First-principles data

At the HSE level, a stack of monoclinic HfO2(001) between TiN(111) electrodes (interface index 1) (remark: one small model of the interface; this method failed its lab check) shows an electron injection barrier from the gate Fermi level into the oxide conduction band of 0.73 eV.